With r²SCAN+rVV10, we obtain for InTaS4 (space group P2/m) a heat of formation of -0.87 eV per atom.
With r2SCAN, we obtain for orthorhombic Ge5RuO12 (space group Cmmm) a highest magnetic moment on any atom of 1.12 μ_B, a saturation magnetisation μ_0M_s of 0.00 T and an E(lowest non-FM order) − E(FM) of -9 meV per magnetic atom.